Simulation summary

[HSE06] stannite Cu2CoSnSe4, Pb_Cu defect, 1 out of 8 (remark: doubtful: it includes the strain energy of another functional's geometry): substitution energy E_sub = 1.6 eV
[SCAN] Mg2TiSiN4 [Pmn21], O substituting for N (site 1 of 3), 1 in 16 (remark: doubtful: it includes the strain energy of another functional's geometry): substitution energy E_sub = -1.8 eV
[HSE06] orthorhombic Ag1 Cu9 [Cmmm], (100) slab, t_film = 5.5 Å (remark: doubtful: the k-mesh, or the interpolation on it, may be too coarse): vacuum work function = 4.3 eV
[mBEEF] monoclinic ordered CdSe0.75Te0.25 [Pm], neutral H_i defect, 32-atom supercell, referenced to the pure elements (remark: doubtful: it includes the strain energy of another functional's geometry): energy of formation = 2.1 eV
[PBEsol] monoclinic P2 Sr1 Tl2 [C2/m]: D(E) averaged from about 0.4 eV below to about 0.4 eV above EF = 0.082 states/eV per atom
[HSE06] YGaI4 [C2/m]: theoretical direct band gap = 1.864 eV, orientationally averaged effective hole mass (harmonic average) = 0.503 mₑ
[PBEsol] TiAu4Zn3 [P4/mmm], Cd substituting for Au, 1 in 16: substitution energy E_sub = 0.5 eV
[PBEsol] SrGa3Al4 [P4/mmm], Si substituting for Al, 1 in 16 (remark: doubtful): substitution energy E_sub = 0.5 eV
[HISS] scheelite-type HfGeO4, W_Ge defect, 1 out of 4: theoretical energy gap between occupied and unoccupied states = 3.300 eV, total magnetic moment per cell = 2 Bohr magnetons, highest spin moment of any atom = 1.038 Bohr magnetons
[LDA] rhombohedral S1 Sb2 Se2 [R-3m], 2D sheet, 2L: ionization potential = 5.5 eV
[PBEsol] rhombohedral ordered In0.4Al0.6P0.6Sb0.4 [R3m]: atomic volume = 26 A^3/atom
[PBEsol+U] trigonal Cd5 S2 Te4 Zn1 [P3m1], neutral Vac_Te defect (site 3 of 4), 48-atom host supercell: theoretical widest band gap in the vicinity of the Fermi level = 0.254 eV, theoretical energy gap between occupied and unoccupied states = 0.254 eV
[HSE12] ordered HfS0.5Se1.5, neutral Vac_Se defect (site 2 of 3) in a sheet, 36-atom host supercell (remark: doubtful): total magnetic moment per cell = 0.000 Bohr magnetons
[PET-OMat-S+D3(BJ) (machine-learned potential)] ScCuSSe [C2/m]: atomic volume = 19 A^3/atom
[PBEsol] orthorhombic TmMnO3: formation energy = -2.6 eV atom⁻¹
[PBEsol] monoclinic Ir4 P3 Sb1 Sc1 Ta2 Y1 [Pm]: average electron effective mass = 0.27 mₑ
[r2SCAN+SOC] tetragonal C4 Hf5 N1 [I4/m], (001) slab, t_film = 6.9 Å: vacuum work function = 3.3 eV
[GAM] ScInGa2O6 [Cm], neutral Ga vacancy (4-fold site), 30-atom cell: total magnetic moment per cell = 3 Bohr magnetons, highest spin moment of any atom = 0.737 Bohr magnetons
[vdW-DF-C09] hexagonal Al1 Ba1 Ga1 [P-6m2], (11-20) slab, t_film = 4.4 Å: EA = 2.4 eV
[r2SCAN] orthorhombic B3 Ga1 Mo3 [Imm2] (remark: doubtful: the cell and its end members may not have kept one structure): mixing energy relative to Mo3B4 and Mo3Ga4 in the Immm structure = 26.47 meV atom⁻¹
[r2SCAN+rVV10] monoclinic ordered PbS0.75Se0.25 [P2/m], neutral Vac_S defect (site 2 of 3), 32-atom host supercell: average outward displacement of the defect's nearest neighbors = -0.076 angstrom, largest displacement of a host atom = 0.220 angstrom
[r2SCAN] cubic Ag1 Au1 Sn1 [F-43m], neutral Vac_Ag defect, 24-atom host supercell: D(E) averaged from about 0.4 eV below to about 0.4 eV above EF = 0.388 states/eV per atom
[EAM (force field)] Ta3WMo [C2/m]: bulk modulus K = 221 GPa
[mBEEF] L10 NiMn [P4/mmm]: net spin moment = 2.4 μB/atom
[r2SCAN+SOC] Zr3W3N4 [C2], (100) surface, 11.8 Å film: vacuum work function = 3.4 eV
[r2SCAN] Cd4S3Te [Cm], (010) surface, 4.2 Å film: ionization potential = 6.2 eV
[PBEsol] MgYPd, (001) film, about 13 Å thick (on the ordered crystal's own axes): vacuum work function = 3.2 eV
[LDA] monoclinic Co1 I1 Te1 [P21/m], 2D sheet, 2L: EA = 4.5 eV
[HSE06@PBE] SnGeSSe [P21/m]: theoretical band-gap energy = 1.3 eV
[PBEsol+DMFT] orthorhombic Ge3 Hf3 Ti2 Zr1 [Amm2]: maximum long-time d-shell magnetic moment in the paramagnetic phase = 0.101 Bohr magnetons, maximum instantaneous local moment of a d shell = 1.631 Bohr magnetons, effective mass enhancement = 1.078
[r2SCAN+SOC] orthorhombic ordered Ga0.5Al0.5As0.25Sb0.75 [Pmm2], neutral Vac_Al defect, 32-atom supercell, referenced to the pure elements (remark: doubtful: it includes the strain energy of another functional's geometry): energy of formation = 3.1 eV
[LDA] tetragonal In1 Sn2 Y2 [P4/mbm], (100) slab, t_film = 11.6 Å: theoretical band-gap energy = 0.0 eV